compound & symmetry & case & theory & result \\
\hline
orthorhombic CaN₆ & Fddd, #70 & -3.6% (100) biaxial strain, out-of-plane dimension fixed & r2SCAN & strain-induced change in total energy 15.79 meV atom⁻¹; ⟨σ∥⟩ (tension positive) -5.082 GPa \\
orthorhombic ordered Hf₀.₅Ti₀.₅Au₄Zn₃ & Cmmm, #65 & -1.2% axial strain in the [100] direction & MACE-MPA-0 (machine-learned potential) & strain-induced change in total energy 0.184 meV atom⁻¹; σ (uniaxial, tension positive) -0.282 GPa \\
triclinic ordered In₀.₅Ga₀.₅BAs₂ & P1, #1 & +1.5% (001) biaxial strain, out-of-plane dimension fixed & PBEsol & strain-induced change in total energy 5.236 meV atom⁻¹; ⟨σ∥⟩ (tension positive) 2.916 GPa \\
InGa5AsSb5 & P3m1 & +2.4% uniaxial strain along [0001], other dimensions held & r2SCAN & strain-induced change in total energy 5.518 meV atom⁻¹; σ (uniaxial, tension positive) 2.540 GPa \\
Hf2S & P63/mmc & -2.4% uniaxial strain along [1-100] & PBEsol & strain-induced change in total energy 5.843 meV atom⁻¹; σ (uniaxial, tension positive) -3.885 GPa \\
tetragonal ordered Sn₀.₂Si₀.₈ & I4̄m2, #119 & biaxial ε∥ = -2%, (001) plane & PBEsol & strain-induced change in total energy 8.126 meV atom⁻¹; ⟨σ∥⟩ (tension positive) -2.951 GPa \\
orthorhombic ZrTe₅ & Cmcm, #63 & +0.75% axial strain in the [001] direction & PET-MAD-S 1.6+D3(BJ) (machine-learned potential) & strain-induced change in total energy 0.323 meV atom⁻¹; σ (uniaxial, tension positive) 0.399 GPa \\
Mo2Cr3C2 & C2/m & +2.4% uniaxial strain along [100], other dimensions held & SevenNet-l3i5 (machine-learned potential) & strain-induced change in total energy 7.479 meV atom⁻¹; σ (uniaxial, tension positive) 9.184 GPa \\
monoclinic ordered In₂.₅Ga₀.₅NAs₂ & Cm, #8 & biaxial ε∥ = -3%, (010) plane & PET-OMAD-S (machine-learned potential) & strain-induced change in total energy 15.32 meV atom⁻¹; ⟨σ∥⟩ (tension positive) -3.577 GPa \\
monoclinic Co₃FeTi₁₂ & C2/m, #12 & biaxial ε∥ = -2%, (001) plane & EAM (force field) & strain-induced change in total energy 10.31 meV atom⁻¹; ⟨σ∥⟩ (tension positive) -5.306 GPa \\
monoclinic Ta₂VTiHfC₅ & Pm, #6 & biaxial ε∥ = +0.8%, (001) plane & MACE-MPA-0 (machine-learned potential) & strain-induced change in total energy 2.505 meV atom⁻¹; ⟨σ∥⟩ (tension positive) 4.585 GPa \\
cubic TiCaF₆ & Fm3̄m, #225 & biaxial ε∥ = -1%, (001) plane & r2SCAN & strain-induced change in total energy 2.739 meV atom⁻¹; ⟨σ∥⟩ (tension positive) -1.968 GPa \\
Ba2ZnO3 & Immm & +2% uniaxial strain along [100] & PET-OMat-S (machine-learned potential) & strain-induced change in total energy 1.975 meV atom⁻¹; σ (uniaxial, tension positive) 1.728 GPa \\
tetragonal InLa₂O₂ & I4/mmm, #139 & biaxial ε∥ = -0.8%, (001) plane & PBEsol & strain-induced change in total energy 0.903 meV atom⁻¹; ⟨σ∥⟩ (tension positive) -0.651 GPa \\
Pb2CdSnSe2S2 & Pm & +0.8% biaxial strain in the (100) plane & PBEsol & strain-induced change in total energy 0.694 meV atom⁻¹; ⟨σ∥⟩ (tension positive) 0.610 GPa \\
NaLiRaSnSe4 & I-4 & -2.4% biaxial strain in the (001) plane & PET-MAD-S 1.6 (machine-learned potential) & strain-induced change in total energy 6.181 meV atom⁻¹; ⟨σ∥⟩ (tension positive) -1.346 GPa \\